Simulation summary

compound, symmetry, case, functional, remark, defect formation energy [eV]
La2Pt4AlSi3, C222, "neutral Al interstitial, 30-atom cell, from the pure elements", HSE06, doubtful: it includes the strain energy of another functional's geometry, 1.41
Sr3VN3, Cmcm, "neutral Sr vacancy (site 1 of 2), 28-atom cell, from the pure elements", r²SCAN+rVV10, -, 2.58
SiGe, R3, "neutral H interstitial, 48-atom cell, Si-rich", LAK, doubtful: it includes the strain energy of another functional's geometry, 1.64
NaMnBi, P4/nmm, "neutral Mn interstitial, 24-atom cell, from the pure elements", HSE06, doubtful: it includes the strain energy of another functional's geometry, 3.24
SrZnBiH, P3m1, "neutral Sr vacancy, 36-atom cell, from the pure elements", vdW-DF3-opt1, doubtful, 4.01
LiAlPb2O6, R3, "neutral native O interstitial, pure-element reservoirs, 40-atom supercell", SevenNet-l3i5+D3(BJ) (machine-learned potential), -, 1.54
HfTa2VC3, R3m, "neutral Hf on the vanadium site, pure-element reservoirs, 28-atom supercell", MS1, doubtful: it includes the strain energy of another functional's geometry, -0.61
Zr8CO3, C2/m, "neutral Zr vacancy (site 2 of 3), pure-element reservoirs, 36-atom supercell", r2SCAN, -, 2.77
TlBi2Cl7, P-1, "neutral Tl vacancy, pure-element reservoirs, 40-atom supercell", PBEsol, -, 2.79
FeGaAl, I4mm, "neutral Fe on the Ga site, pure-element reservoirs, 27-atom supercell", PBEsol, doubtful, 0.83
NbPt7, C2/m, "neutral Pt vacancy (next to 1 Nb and 11 Pt), 32-atom cell, Pt-rich", r²SCAN+SOC, doubtful: it includes the strain energy of another functional's geometry, 1.55
Hf4SiN3, P6_3/mmc, "neutral He in an interstitial position, pure-element reservoirs, 64-atom supercell", SCAN, doubtful: it includes the strain energy of another functional's geometry, 2.98
Cs2IrOCl5, Cmcm, "neutral Ir vacancy, 36-atom cell, from the pure elements", HSE06, doubtful: it includes the strain energy of another functional's geometry, 6.54
InSb5Te9, P1, "neutral Sb interstitial, 30-atom cell, from the pure elements", PET-OMat-S+D3(BJ) (machine-learned potential), -, 1.73
Ba2ScPd4Sn3, P-4m2, "neutral Sn vacancy (4-fold site), pure-element reservoirs, 30-atom supercell", PET-OMat-S (machine-learned potential), -, 2.77
TiAlN, I-4m2, "neutral Ti-on-Al antisite, 30-atom cell, from the pure elements", LDA, doubtful: it includes the strain energy of another functional's geometry, -2.06